{"formula": "trigonal silica", "sg": "P3_121, No. 152", "case": "α-quartz prototype, biaxial tensile loading, εxx = εyy, σzz = 0, z ⊥ (10-10)", "xc": "DFT-r2SCAN", "remark": "past the peak, where the crystal may have given way", "separation of the silicon–oxygen neighbours most extended by the load when biaxially strained by 23% [Å]": 2.442}